formula, space group, case, theory, remark, result
Si2N2O, Cmc21, "Al on Si's site next to Al on Si's site, in its lowest form at each charge", DFT-HSE06, the supercell may bias an open shell's anisotropy; a charge isn't stable at this strain; not checked against measurements, "Fermi level above E_V at which the stable charge state changes between +1 and 0, for a hydrostatic volume change of +1.5% -0.025 eV; Fermi level above E_V at which the stable charge state changes between +1 and 0, with +2% biaxial strain in the (001) plane -0.045 eV; (+1/0) charge transition level above the VBM at +1% strain under uniaxial stress along [100] -0.030 eV"
ZrSiO4, I41/amd, "P on Si's site next to interstitial H, in its lowest form at each charge", DFT-HSE06, not checked against measurements, "Fermi level above E_V at which the stable charge state changes between 0 and -2, for a hydrostatic volume change of +1.5% 5.785 eV; Fermi level above E_V at which the stable charge state changes between 0 and -2, with -2% biaxial strain in the (001) plane 5.914 eV; Fermi level above E_V at which the stable charge state changes between 0 and -2, with +2% biaxial strain in the (001) plane 5.825 eV; ε(0/-2) − E_VBM for the lowest-energy orientation under [100] uniaxial stress at -1% strain 5.890 eV; ε(0/-2) − E_VBM for the lowest-energy orientation under [100] uniaxial stress at +1% strain 5.873 eV"